Simulation summary

Formula & Space group & Case & Method & Remark & Zr 3d core-level shift (CLS) referenced to the ideal bulk crystal [eV] \\
\hline
monoclinic ZrO$_2$ & P2$_1$/c & barium atom occupying a zirconium lattice site, charge -2, atom: Zr with 7 O at 1.94 to 2.28 Å, 4.0 Å from the defect & PBEsol ΔSCF on r2SCAN geometries & such values missed their lab check, which had only other elements; HSE06 may give another structure & -0.53 \\